Within PBEsol ΔSCF on r²SCAN+rVV10 geometries, an N atom (in C9H24N3Zr; bonded to 2 C and Zr; one of 3 alike) of the adsorbed product of the step N-H* + Zr(NEtMe)4 → N-Zr(NEtMe)3* + HNEtMe on β-Si3N4(0001) surface with 6.0 NH2 and 6.0 NH groups per nm² (coverage 0.67 × 10¹⁴ cm⁻²) (remark: its lab check passed, but had no case like this; the product may have lower forms) is found to have a N 1s core-level binding energy (CLBE, from the surface's pre-adsorption vacuum level, aligned to one measured peak) of 401.38 eV and a N 1s core-level shift with respect to the substrate line of 0.83 eV.

Within PBEsol ΔSCF on r²SCAN+rVV10 geometries, an N atom (in C7H12NOZr; bonded to 2 C and Zr, and to Hf of the surface) of the adsorbed product of the step O-Zr(C5H5)(NMe2)2* + H2O → O-Zr(C5H5)(NMe2)(OH)* + HNMe2 (earlier: ZrCp(NMe2)3 binds at O-H and loses NMe2 as HNMe2) on hydroxylated monoclinic HfO2(-111), with 2.3 terminal OH and 2.3 bridging OH per nm² (coverage 0.76 per nm²) (remark: its lab check passed, but had no case like this; the product may have lower forms) is found to have a N 1s core-level binding energy (CLBE, from the surface's pre-adsorption vacuum level, aligned to one measured peak) of 403.23 eV.

An N atom (in C8H24N4Ta; bonded to 2 C and Ta; N-C 1.45 Å, N-Ta 2.00 Å; one of 2 alike) of reacted Ta(NMe2)5 (split into C8H24FN4Ta (with F from the slab, with no bond to the surface) and C2H6N (on Si)) on F-terminated Si(100)-(2×1) (one F per dimer atom) (coverage 0.85 × 10¹⁴ cm⁻²) was studied in r²SCAN ΔSCF on r²SCAN+rVV10 geometries (remark: its lab check passed, but had no case like this; other products may be lower), where its N 1s core-level binding energy (CLBE, from the surface's pre-adsorption vacuum level, aligned to one measured peak) equals 403.67 eV.

Within HSE06 ΔSCF on r²SCAN+rVV10 geometries, an N atom (bonded to 2 C and Hf; one of 3 alike) of intact adsorbed Hf(NMe2)4 on (2×1)-reconstructed Si0.5Ge0.5(100) with each dimer atom capped by a single Cl (coverage 0.82 × 10¹⁴ cm⁻²) (remark: its lab check passed, but had no case like this; one random arrangement of the alloy; at best metastable, as a reacted form is lower) is found to have a N 1s core-level binding energy (CLBE, from the surface's pre-adsorption vacuum level, aligned to one measured peak) of 403.19 eV.

A surface N atom (bonded to 3 Ga, and to Cl of the adsorbate; level with the adsorbate-free surface's top heavy atom) beside reacted Cl2 (split into Cl (on N) and Cl (on Ga)) on bare GaN (10-10) substrate (coverage 1.01 × 10¹⁴ cm⁻²) was studied in HSE06 ΔSCF on r²SCAN+rVV10 geometries (remark: its lab check passed, but had no case like this; other products may be lower; less sure, as electrons probably drifted into a level that the hole pulls down), where its N 1s core-level binding energy (CLBE, from the surface's pre-adsorption vacuum level, aligned to one measured peak) equals 403.72 eV and its N 1s core-level shift with respect to the substrate line equals 1.93 eV.

Within r²SCAN ΔSCF on r²SCAN+rVV10 geometries, an N atom (bonded to 3 C; one of 2 alike) of intact adsorbed 1,3-dimethylimidazol-2-ylidene on SiO2 (amorphous, 4.1 surface F per nm²) (coverage 0.69 × 10¹⁴ cm⁻²) (remark: its lab check passed, but had no case like this; one small patch, and a learned potential made the glass; the surface is metastable, as it has a lower form) is found to have a N 1s core-level binding energy (CLBE, from the surface's pre-adsorption vacuum level, aligned to one measured peak) of 407.28 eV.